Ge$_2$HfNbSi$_2$ (C2, monoclinic) (+0.5% uniaxial strain along [010]) was studied in GGA-PBE, where its unit cell dimension a equals 5.046 Å, its unit cell dimension b equals 8.723 Å, its c equals 5.122 Å, its ρ equals 7.999 g/cm3, its average nearest-neighbor distance equals 2.643 Å and its shortest Hf–X distance (X in the first shell) equals 2.681 Å. Within AM05, La$_5$YO$_9$ (lanthanum yttrium oxide) (P3m1, trigonal) (remark: doubtful) is found to have an electron effective mass of 1.96 m_e. Within GGA-PBE, SnTaSe2Te2 (Cm) (remark: doubtful: it includes the strain energy of another functional's geometry) is found to have a ΔE$_f$ of -0.28 eV atom⁻¹. orthorhombic Sc2PCl (Fmmm) was studied in r²SCAN, where its maximum first-shell Cl–neighbour separation r$_{max}$ equals 2.665 Å. Within WC, Cd$_2$SSe (P3m1, trigonal) (+3% uniaxial strain along [0001]) is found to have a calculated band gap of 0.40 eV. Within GGA-PBE, α-Bi$_2$Mg$_3$ (P$\bar{3}$m1, trigonal) is found to have a unit cell dimension a of 4.714 Å, a c of 7.419 Å, a ρ of 5.709 g/cm3 and an average nearest-neighbor distance of 2.992 Å. Measurements on it find a = 4.666, c = 7.401 Å (D5_2 (La2O3 type)) and a density of 5.94 g/cm³ (hexagonal). intermetallic Hf$_2$Ag (I4/mmm, tetragonal) was studied in r2SCAN+SOC, where its ΔE$_f$ equals -0.11 eV atom⁻¹. Within GGA-PBEsol, ScAlO$_3$ (scandium aluminum oxide) (Cm, monoclinic) is found to have a calculated band gap of 3.19 eV. Within PBE+D3(BJ), SrHgPBr (Pmm2) (-1% uniaxial strain along [010]) (remark: doubtful) is found to have a mean electronic dielectric constant ε$_∞$ of 7.942 and a static refractive index n(0) averaged over directions of 2.818. InGa$_2$AlP$_4$ (indium gallium aluminum phosphide) (Cm, monoclinic) was studied in revPBE (remark: doubtful: it includes the strain energy of another functional's geometry), where its ΔE$_f$ equals -0.40 eV atom⁻¹. Within GGA-PBEsol, Ag$_2$TaNbO$_6$ (silver tantalum niobium oxide) (R$\bar{3}$, rhombohedral) (on the lattice of Na2TaNbO6) is found to have a minimum optical phonon frequency ω$_{min}$ at the Γ point (imaginary modes negative) of -86.36 cm-1, a mean electronic dielectric constant ε$_∞$ of 7.708 and a static refractive index n(0) averaged over directions of 2.776. Within PBE+U, K2CoGe2O6 (C2221) is found to have a largest local spin magnetic moment μ$_{spin}$ of 2.690 μ_B.